Compound & Symmetry & Case & Method & Remark & Result \\
\hline
Al$_{5}$InN$_{6}$ & No. 156 & - & HSE06@PBE & - & theoretical minimum direct band gap 2.623 eV \\
manganous bromide & No. 12 & (001) biaxial strain, ε$_{∥}$ = +1.6%, ε$_{⊥}$ = 0 & r2SCAN+rVV10 & doubtful & direction-averaged hole mass m$_{h}$ (harmonic mean) 1.395 m_0 \\